Calculated properties

crystal & space group & system & method & result \\
\hline
AlGaSc$_2$O$_6$ & Cm & -1% uniaxial strain parallel to [100] & MACE-MPA-0 (machine-learned potential) & E(ε) − E(0) 0.454 meV per atom; axial stress under uniaxial loading (tensile positive) -1.314 GPa \\
SnTiSr$_2$O$_6$ & I4/m & +3% uniaxial strain parallel to [110] & vdW-DF-C09 & E(ε) − E(0) 8.376 meV per atom; axial stress under uniaxial loading (tensile positive) 6.896 GPa \\
AlLuLa$_2$O$_6$ & C2/m & -3.6% uniaxial strain parallel to [010] & LAK & E(ε) − E(0) 12.75 meV per atom; axial stress under uniaxial loading (tensile positive) -8.520 GPa \\
Al$_2$YLaO$_6$ & R32 & under biaxial strain of -0.5% in the (0001) plane & DFT (PBE) & E(ε) − E(0) 0.860 meV per atom; average of the two in-plane principal stresses (tension taken as positive) -2.250 GPa \\